{"formula": "thermal (plasma-free) ALD of Pt on Pt(111), PtF₆ + H₂ chemistry", "case": "doses: 10 Pa for 2 s then 100 Pa for 10 s, with 5 s purges", "xc": "a mean-field microkinetic model on r2SCAN+rVV10//rev-vdW-DF2 (worse than guessing on published processes)", "remark": "this model missed its lab check; self-limited growth", "net Pt growth per cycle (100 °C) [atoms/nm²]": 4.0}